We ran r2SCAN on Ta on the Zr site (site 2 of 2) in D024 ZrPt3 (1/8 substitution) and found that its cell length a is 5.669 angstrom, its lattice parameter c is 9.319 angstrom, its average nearest-neighbor distance at the 12-coordinate dopant site is 2.814 angstrom and its relative variation of the volume per atom is -0.446 %.
When Rb on the Ba site in hexagonal BaPtZn (P63/mmc) (1/8 substitution) is calculated with r2SCAN, the cell length a is 4.412 angstrom, the lattice parameter c is 9.299 angstrom, the average nearest-neighbor distance at the 12-coordinate dopant site is 3.484 angstrom and the relative variation of the volume per atom is 0.221 %.
We ran r2SCAN on tetragonal Y2Ni4CuAs3 (P-4m2) and found that its cell length a is 4.020 angstrom and its lattice parameter c is 9.504 angstrom.
When LaPdGa5 (P4/mmm) is calculated with r2SCAN, the cell length a is 4.442 angstrom and the lattice parameter c is 7.035 angstrom.
When Cs2Tl3Cl5 (C2/m) is calculated with HSE06, the cell length a is 16.81 angstrom, the lattice parameter b is 4.686 angstrom, the lattice parameter c is 12.08 angstrom, the ρ is 4.544 g/cm3, the average nearest-neighbor distance is 3.220 angstrom and the β angle of the conventional unit cell is 125.8 °.
We ran r2SCAN+rVV10 on monoclinic CrF5 (C2/c) and found that its cell length a is 9.217 angstrom, its lattice parameter b is 4.768 angstrom and its lattice parameter c is 6.980 angstrom.
When Te substituting for Se in stannite Cu2CdGeSe4 (I-42m) (1 in 16) is calculated with r2SCAN, the cell length a is 5.803 angstrom, the lattice parameter c is 11.13 angstrom, the average nearest-neighbor distance at the 4-coordinate dopant site is 2.615 angstrom and the relative variation of the volume per atom is 1.435 %.
We ran PBEsol on a thin (11-20)-oriented layer of Y3C2 (with a thickness of about 7 Å) and found that its cell length a is 6.209 angstrom, its lattice parameter b is 9.506 angstrom, its average nearest-neighbor distance is 2.271 angstrom and its thickness t measured between outermost atomic centres is 5.394 angstrom.
We ran r2SCAN on Al2SiS (I-42d) and found that its cell length a is 5.545 angstrom and its lattice parameter c is 11.27 angstrom.
When Sn on the Sb site in hexagonal Ca6PdSb2 (P-62m) (x_Sn = 25%) is calculated with r2SCAN, the cell length a is 8.325 angstrom, the lattice parameter c is 4.552 angstrom, the average nearest-neighbor distance at the 9-coordinate dopant site is 3.314 angstrom and the relative variation of the volume per atom is 0.567 %.
We ran HSE06 on Bi substituting for As in Ag3AsS4 (Pmn21) (12.5% Bi) and found that its cell length a is 7.963 angstrom, its lattice parameter b is 7.021 angstrom, its lattice parameter c is 6.680 angstrom, its average nearest-neighbor distance at the 4-coordinate dopant site is 2.460 angstrom and its relative variation of the volume per atom is 1.222 %.
When monoclinic ordered W0.5Mo0.5O2 (C2/m) is calculated with r2SCAN, the cell length a is 14.51 angstrom, the lattice parameter b is 2.835 angstrom and the lattice parameter c is 10.03 angstrom.